At the SevenNet-l3i5 (machine-learned potential) level, La2S2HF [P-6m2, #187] shows an elastic tensor component C44 of 33.38 GPa, a highest Gamma-point phonon wavenumber of the calculated cell of 978.2 cm^-1, an isotropic Poisson ratio (VRH) of 0.299, a longitudinal wave velocity of the polycrystalline aggregate of 4.918 km/s, a S-wave velocity of the polycrystalline material of 2.634 km/s and a Debye temperature from elastic constants of 327.9 K. At the PET-OMat-S (machine-learned potential) level, titanium nickel germanide (TiNiGe) [P4/nmm, #129] shows an elastic tensor component C44 of 65.14 GPa, an isotropic Poisson ratio (VRH) of 0.298, a longitudinal wave velocity of the polycrystalline aggregate of 5.814 km/s, a S-wave velocity of the polycrystalline material of 3.119 km/s and a Debye temperature from elastic constants of 428.3 K. According to PET-MAD-S 1.6 (machine-learned potential), copper(I) tetrabromoaluminate [I-4, #82] has an elastic tensor component C44 of 12.77 GPa, an isotropic Poisson ratio (VRH) of 0.221, a longitudinal wave velocity of the polycrystalline aggregate of 2.403 km/s, a S-wave velocity of the polycrystalline material of 1.437 km/s and a Debye temperature from elastic constants of 153.2 K. According to PET-MAD-S 1.6 (machine-learned potential), Al3PAs2 [I-4m2, #119] has an elastic tensor component C44 of 55.10 GPa, an isotropic Poisson ratio (VRH) of 0.252, an empirically estimated Vickers hardness of 6.377 GPa, a longitudinal wave velocity of the polycrystalline aggregate of 6.231 km/s, a S-wave velocity of the polycrystalline material of 3.590 km/s and a Debye temperature from elastic constants of 422.9 K. According to PET-OMAD-S (machine-learned potential), mercury bismuth phosphide (HgBiP) [P3m1, #156] has an elastic tensor component C44 of 16.72 GPa, an isotropic Poisson ratio (VRH) of 0.316, a longitudinal wave velocity of the polycrystalline aggregate of 2.442 km/s, a S-wave velocity of the polycrystalline material of 1.268 km/s and a Debye temperature from elastic constants of 145.2 K. According to Stillinger-Weber (force field), ordered Cd0.6Hg0.4Se0.2Te0.8 [R3m, #160] has an elastic tensor component C44 of 17.09 GPa, an isotropic Poisson ratio (VRH) of 0.313, a longitudinal wave velocity of the polycrystalline aggregate of 3.211 km/s, a S-wave velocity of the polycrystalline material of 1.674 km/s and a Debye temperature from elastic constants of 174.7 K. According to LDA, HfAuSn intermetallic [F-43m, #216] has an elastic tensor component C44 of 31.37 GPa, an isotropic Poisson ratio (VRH) of 0.409, a longitudinal wave velocity of the polycrystalline aggregate of 3.682 km/s, a S-wave velocity of the polycrystalline material of 1.445 km/s and a Debye temperature from elastic constants of 175.3 K. At the vdW-DF2 level, ordered Zn0.4Cd0.6Te [I-4m2, #119] shows an elastic tensor component C44 of 19.72 GPa, an isotropic Poisson ratio (VRH) of 0.324, a longitudinal wave velocity of the polycrystalline aggregate of 3.259 km/s, a S-wave velocity of the polycrystalline material of 1.663 km/s and a Debye temperature from elastic constants of 165.9 K.